First-principles data

crystal  space group  case  theory  remark  cleavage energy [J/m2]
ordered GaTe0.5Se0.5  R3m  sheet, 1L  DFT (LDA)  -  0.17
ordered W0.5Mo0.5O3  Pmn21  sheet, 2-layer stack  DFT (LDA)  doubtful: it includes the strain energy of another functional's geometry  0.30
1T-chromium ditelluride  -  sheet, 3-layer stack  rVV10  -  0.62
WMoS3Se  Cm  sheet, 2-layer stack  PBE+D3(BJ)  -  0.58
lithium hydroxide (LiOH)  P4/nmm  sheet, 2-layer stack  rev-vdW-DF2  -  0.26
Sb2Se2Te  R-3m  sheet, 2-layer stack  PBE+D4  -  0.42
α-magnesium chloride  -  sheet, 1L  PET-OMAD-S+D3(BJ) (machine-learned potential)  -  0.28
rhombohedral antimony selenide  R-3m  sheet, 1L  r²SCAN+D4  -  0.26
1T-hafnium disulfide  -  sheet, 1L  PET-OMAD-S+D3(BJ) (machine-learned potential)  -  0.65
ordered In0.5Ga0.5Se  R3m  sheet, 1L  DFT (LDA)  -  0.17
ordered In0.5Ga0.5S  P-3m1  sheet, 1L  PET-OMat-S+D3(BJ) (machine-learned potential)  -  0.29
HfSSe  P21/m  sheet, 1 layer  SevenNet-0+D3(BJ) (machine-learned potential)  -  0.42